DFT results

dissociation of adsorbed SiCl3CH3 into adsorbed CH3 and SiCl3 on the Si-terminated NbSi2(10-12) surface by harmonic transition-state theory on rev-vdW-DF2 (remark: this method missed its lab check on barriers; a lower path, on which other bonds change too, may exist; only an estimate, as no saddle converged) -> lg(k_fwd/s⁻¹) at 200 °C -4.0, lg(k_fwd/s⁻¹) at 300 °C -1.3, lg(k_fwd/s⁻¹) at 400 °C 0.5, log10 of the reverse rate coefficient in s⁻¹ per surface site at 300 °C, for unit coverages of the reacting species -6.0, reactive sticking coefficient at 300 °C (log10) -14.1
reaction Al(CH3)3* → Al(CH3)2* + CH3* on Al-terminated θ-CuAl2(001) precovered with 1.6 hfac per nm², 1.83 nm² cell, hfac: hexafluoroacetylacetonate by harmonic transition-state theory on optB88-vdW//rev-vdW-DF2 (remark: the same calculation in rev-vdW-DF2 missed its lab check on clean surfaces' barriers; the surface itself rearranges; the barrier may be far too high, as the path may not begin at the reactant's lowest pose; the layer rearranges into a higher form than its reference, and a lower one may exist; may be too fast, as any rise to the separated fragments isn't counted) -> lg(k_fwd/s⁻¹) at 200 °C 7.2, lg(k_fwd/s⁻¹) at 300 °C 7.9, lg(k_fwd/s⁻¹) at 400 °C 8.4
bond scission in cyclo[C(CH(CH3)2)CH2CH2C(CH3)CHCH]* that forms cyclo[C(CH(CH3)2)CHCH2C(CH3)CHCH]* and an adatom of H on Ru(10-15) by harmonic transition-state theory on r2SCAN+rVV10//rev-vdW-DF2 (remark: the same calculation in rev-vdW-DF2 missed its lab check on barriers) -> lg(k_fwd/s⁻¹) at 200 °C 12.2, lg(k_fwd/s⁻¹) at 300 °C 12.3, lg(k_fwd/s⁻¹) at 400 °C 12.4, log10 of the reverse rate coefficient in s⁻¹ per surface site at 300 °C, for unit coverages of the reacting species 6.2, reactive sticking coefficient at 300 °C (log10) 0.0
the reaction C6H6* → cyclo[CCHCHCHCHCH]* + H* on Si-terminated TiSi(210) (axes b < c < a) by harmonic transition-state theory on RPBE//rev-vdW-DF2 (remark: the reactant is unbound in this method, so this means little) -> lg(k_fwd/s⁻¹) at 200 °C 2.6, lg(k_fwd/s⁻¹) at 300 °C 4.4, lg(k_fwd/s⁻¹) at 400 °C 5.7
Langmuir–Hinshelwood step Ta(CH3O)* + H* → Ta* + CH3OH* on Al-terminated Al3Ta(110) by harmonic transition-state theory on RPBE//rev-vdW-DF2 (remark: only an estimate, as no saddle converged) -> log10 of the forward rate constant in s⁻¹ at 200 °C, per site at unit coverages -10.7, log10 of the forward rate constant in s⁻¹ at 300 °C, per site at unit coverages -6.7, log10 of the forward rate constant in s⁻¹ at 400 °C, per site at unit coverages -3.8, log10 of the reverse rate coefficient in s⁻¹ per surface site at 300 °C, for unit coverages of the reacting species 8.5
SiH2F2* ⟶ SiHF2* + H* at the Si-terminated (011) facet of PtSi (lattice constants b < a < c) by harmonic transition-state theory on r2SCAN+rVV10//rev-vdW-DF2 (remark: the same calculation in rev-vdW-DF2 missed its lab check on barriers) -> lg(k_fwd/s⁻¹) at 200 °C 9.1, lg(k_fwd/s⁻¹) at 300 °C 9.5, lg(k_fwd/s⁻¹) at 400 °C 9.8, log10 of the reverse rate coefficient in s⁻¹ per surface site at 300 °C, for unit coverages of the reacting species -2.8, reactive sticking coefficient at 300 °C (log10) -3.4
decomposition of surface-bound NHN to surface-bound NH and nitrogen adatom on Rh(111) by harmonic transition-state theory on rev-vdW-DF2 (remark: this method missed its lab check on barriers) -> lg(k_fwd/s⁻¹) at 200 °C 3.0, lg(k_fwd/s⁻¹) at 300 °C 4.8, lg(k_fwd/s⁻¹) at 400 °C 6.0, log10 of the reverse rate coefficient in s⁻¹ per surface site at 300 °C, for unit coverages of the reacting species -7.9
cleavage of hydrogen from surface-bound (CH3)3CN, with CH3C(CH2)(CH3)N and H both staying adsorbed, on TaSi2(10-12) terminated by silicon by harmonic transition-state theory on rev-vdW-DF2 (remark: this method missed its lab check on barriers; the surface itself rearranges) -> lg(k_fwd/s⁻¹) at 200 °C -2.8, lg(k_fwd/s⁻¹) at 300 °C -0.2, lg(k_fwd/s⁻¹) at 400 °C 1.7, log10 of the reverse rate coefficient in s⁻¹ per surface site at 300 °C, for unit coverages of the reacting species -3.2
decomposition of surface-bound HN(CH3)2 to surface-bound N(CH3)2 and hydrogen adatom on Ir(111) by harmonic transition-state theory on rev-vdW-DF2 (remark: this method missed its lab check on barriers) -> lg(k_fwd/s⁻¹) at 200 °C 4.0, lg(k_fwd/s⁻¹) at 300 °C 5.6, lg(k_fwd/s⁻¹) at 400 °C 6.8, log10 of the reverse rate coefficient in s⁻¹ per surface site at 300 °C, for unit coverages of the reacting species 7.2, reactive sticking coefficient at 300 °C (log10) 0.0
conversion of adsorbed Ti(NH2)Cl4 to adsorbed Ti(HCl)(NH)Cl3 on the N/Ti-terminated TiN(100) surface by harmonic transition-state theory on optB88-vdW//rev-vdW-DF2 (remark: the same calculation in rev-vdW-DF2 missed its lab check on barriers) -> lg(k_fwd/s⁻¹) at 200 °C 0.5, lg(k_fwd/s⁻¹) at 300 °C 2.9, lg(k_fwd/s⁻¹) at 400 °C 4.6, log10(k_−1/s⁻¹), reverse step, T = 300 °C 11.7
dissociation of adsorbed TiI2 into adsorbed TiI and adsorbed I on the Si-terminated (021) surface of C49-TiSi2 (indexed with a < c < b) by harmonic transition-state theory on RPBE//rev-vdW-DF2 -> lg(k_fwd/s⁻¹) at 200 °C 7.5, lg(k_fwd/s⁻¹) at 300 °C 8.4, lg(k_fwd/s⁻¹) at 400 °C 9.0, log10 of the reverse rate coefficient in s⁻¹ per surface site at 300 °C, for unit coverages of the reacting species 6.8
decomposition of surface-bound CH3CHCH2 to CH3CHCH* and H* on Ru/Si-terminated CsCl-type RuSi (110) by harmonic transition-state theory on r2SCAN+rVV10//rev-vdW-DF2 (remark: the same calculation in rev-vdW-DF2 missed its lab check on barriers) -> lg(k_fwd/s⁻¹) at 200 °C 4.9, lg(k_fwd/s⁻¹) at 300 °C 6.3, lg(k_fwd/s⁻¹) at 400 °C 7.3, log10 of the reverse rate coefficient in s⁻¹ per surface site at 300 °C, for unit coverages of the reacting species 6.6, reactive sticking coefficient at 300 °C (log10) -2.5